Calculated properties

At the optB86b-vdW level, YPt17O36 in P-3m1 shows a calculated band gap of 0.00 eV. At the DFT-r2SCAN level, a (1 1 0) slab of V$_{4}$GaN$_{2}$ (vanadium gallium nitride) in Cmcm, no. 63 shows a surface energy of 2.01 J/m2. According to RPBE, a (2 0 -1) slab of intermetallic SrCu$_{2}$Sn$_{2}$ in C2/m, no. 12 (slab: large) (remark: relaxed again to a volume 9% larger than its try's) has an adsorption energy of S by RPBE of -1.75 eV. At the r2SCAN+rVV10 level, a (1 0 0) slab of In$_{2}$AsSe in P4/mmm, no. 123 shows a work function of 4.25 eV. According to r2SCAN+rVV10, Sc5Se2 in C2/c has a shear modulus of 21 GPa and a Young's modulus of 57 GPa. At the DFT-r2SCAN level, Zr7TaPd16Ga8 in Fm-3m shows a formation energy of -0.70 eV/atom. At the RPBE level, a (1 1 0) slab of intermetallic FeCo$_{3}$Al$_{2}$ in P4/mmm, no. 123 shows an adsorption energy of whole N2 in RPBE of -0.47 eV. According to DFT-r2SCAN, a (3 3 -1) slab of Zr$_{6}$Nb$_{6}$C$_{11}$ (zirconium niobium carbide) in C2/m, no. 12 has a work function of 3.54 eV.